Computed values

Calculations on CaLi2 in Fd-3m with HSE12s yield a density of states within about 0.2 eV of the Fermi energy of 0.675 states/eV per atom.
With r2SCAN, we obtain for PbMg2ZnSeTe3 in Amm2 (keeping the HgMg2ZnSeTe3 lattice) a density of states within about 0.2 eV of the Fermi energy of 0.142 states/eV per atom.
With mBEEF, we obtain for Ni4InGe3 in Im-3m (keeping the Ni4AlGe3 lattice) a density of states within about 0.2 eV of the Fermi energy of 0.366 states/eV per atom and a maximum site-projected spin moment of 0.000 μB.
Calculations on Nb5Mo3 in P4/mmm (-2% (100) biaxial strain) with PBEsol yield a density of states within about 0.2 eV of the Fermi energy of 0.716 states/eV per atom, an energy difference ΔE with respect to the unstrained lattice of 18.16 meV per atom and a mean biaxial stress (tension positive) of -8.707 GPa.
Calculations on TiAs in P63/mmc (+1.5% uniaxial strain along [11-20]) with LDA yield a density of states within about 0.2 eV of the Fermi energy of 0.425 states/eV per atom, an energy difference ΔE with respect to the unstrained lattice of 1.774 meV per atom and a uniaxial stress (+ tensile, − compressive) of 2.286 GPa.
With r²SCAN+SOC, we obtain for WAl in P4/nmm a density of states within about 0.2 eV of the Fermi energy of 0.432 states/eV per atom and an avg. Fermi velocity vF of 4.733 10⁵ m/s.
With LDA, we obtain for Ti2CuPd5 in I4/mmm (-1.2% biaxial strain in the (001) plane) a density of states within about 0.2 eV of the Fermi energy of 1.227 states/eV per atom, a spin polarization around the Fermi energy of 32.66 % and a maximum site-projected spin moment of 0.292 μB.
With LDA, we obtain for Ta3In in P4/mmm a density of states within about 0.2 eV of the Fermi energy of 0.573 states/eV per atom and an avg. Fermi velocity vF of 3.549 10⁵ m/s.
With r²SCAN+SOC, we obtain for ScSnTe in P4/nmm (at 4 GPa) a density of states within about 0.2 eV of the Fermi energy of 0.453 states/eV per atom.
With WC, we obtain for AgCuAu2 in Pmm2 a density of states within about 0.2 eV of the Fermi energy of 0.300 states/eV per atom and an avg. Fermi velocity vF of 10.22 10⁵ m/s.
With r2SCAN, we obtain for Zr4Ge2CN in P-3m1 (keeping the Zr4Sn2CN lattice) a density of states within about 0.2 eV of the Fermi energy of 0.381 states/eV per atom.
With HISS+SOC, we obtain for In3Zn in Pm-3m (remark: doubtful: differences from other cells or methods may come from unequal k-meshes, smearings or other settings) a density of states within about 0.2 eV of the Fermi energy of 0.339 states/eV per atom and an avg. Fermi velocity vF of 16.28 10⁵ m/s.
Calculations on LiBaGaBi2 in I-4m2 (on the lattice of LiBaAlBi2) with PBEsol+D3(BJ) yield a density of states within about 0.2 eV of the Fermi energy of 0.103 states/eV per atom.
With LDA, we obtain for CoRh2Pd in I-4m2 a density of states within about 0.2 eV of the Fermi energy of 1.776 states/eV per atom, an avg. Fermi velocity vF of 2.428 10⁵ m/s, a spin polarization around the Fermi energy of -11.66 % and a maximum site-projected spin moment of 1.811 μB.
Calculations on Ti2Os in P-3m1 with r²SCAN-L yield a density of states within about 0.2 eV of the Fermi energy of 0.591 states/eV per atom, a spin polarization around the Fermi energy of 4.23 % and a maximum site-projected spin moment of 1.096 μB.
With TASK, we obtain for HfZr3Ga2 in Fmm2 a density of states within about 0.2 eV of the Fermi energy of 0.830 states/eV per atom.
With MS-PBEl, we obtain for NbNi2 in Immm a density of states within about 0.2 eV of the Fermi energy of 0.710 states/eV per atom and an avg. Fermi velocity vF of 3.640 10⁵ m/s.
With HSE06, we obtain for TaSi in I41/amd (keeping the TaAl lattice) a density of states within about 0.2 eV of the Fermi energy of 0.535 states/eV per atom and an avg. Fermi velocity vF of 5.835 10⁵ m/s.
With PBEsol, we obtain for Ti3Si in Pm-3n a density of states within about 0.2 eV of the Fermi energy of 1.466 states/eV per atom.
Calculations on alpha-titanium in P63/mmc (sheared by +1.5% between the [11-20] and [1-100] axes) with SCAN yield a density of states within about 0.2 eV of the Fermi energy of 0.962 states/eV per atom, an avg. Fermi velocity vF of 3.070 10⁵ m/s, an energy difference ΔE with respect to the unstrained lattice of 0.678 meV per atom and a σ_shear of 0.835 GPa.
With OFR2, we obtain for Ag2ZrP2 in P-3m1 a density of states within about 0.2 eV of the Fermi energy of 0.103 states/eV per atom.
With HSE06, we obtain for blue gold (AuIn2) a density of states within about 0.2 eV of the Fermi energy of 0.305 states/eV per atom and an avg. Fermi velocity vF of 13.85 10⁵ m/s.
With PBEsol, we obtain for K2NbRuO6 in Fm-3m a density of states within about 0.2 eV of the Fermi energy of 0.517 states/eV per atom, a GH of 117.7 GPa, a VRH-averaged elastic modulus E of 293.4 GPa, an elastic constant C11 of 415.6 GPa, an elastic constant C12 of 80.83 GPa and an elastic constant C44 of 92.74 GPa.
Calculations on Sr2Ag2Al in Immm with r2SCAN yield a density of states within about 0.2 eV of the Fermi energy of 0.506 states/eV per atom.
Calculations on Ti2VCu in P42/mmc with PBEsol yield a density of states within about 0.2 eV of the Fermi energy of 0.870 states/eV per atom, a GH of 79.11 GPa, a VRH-averaged elastic modulus E of 202.5 GPa, an elastic constant C11 of 280.9 GPa, an elastic constant C12 of 80.94 GPa and an elastic constant C13 of 88.66 GPa.
With HSE06, we obtain for Ge2W in I4/mmm a density of states within about 0.2 eV of the Fermi energy of 0.108 states/eV per atom.
Calculations on VIr3 in Pm-3m with r²SCAN+SOC yield a density of states within about 0.2 eV of the Fermi energy of 0.497 states/eV per atom.
Calculations on ε1-Cu3Ge in Pmmn (+2% biaxial strain in the (010) plane) with r2SCAN yield a density of states within about 0.2 eV of the Fermi energy of 0.269 states/eV per atom and a mean biaxial stress (tension positive) of 3.541 GPa.
With LDA (VWN), we obtain for InGeS in P4/nmm a density of states within about 0.2 eV of the Fermi energy of 0.354 states/eV per atom.
Calculations on ZrTiPd2Cu2In2 in P-4m2 with HSE03+SOC yield a density of states within about 0.2 eV of the Fermi energy of 0.359 states/eV per atom.
Calculations on BaPd2P4 in I4/mmm with HSE06 yield a density of states within about 0.2 eV of the Fermi energy of 0.159 states/eV per atom.
Calculations on RhTeS2 in C2/m with HISS yield a density of states within about 0.2 eV of the Fermi energy of 0.234 states/eV per atom, an avg. Fermi velocity vF of 7.543 10⁵ m/s, a GH of 15.24 GPa, a VRH-averaged elastic modulus E of 43.63 GPa, a polycrystalline Poisson's ratio ν (Hill average) of 0.431 and a longitudinal sound velocity vl (polycrystalline) of 4.627 km s⁻¹.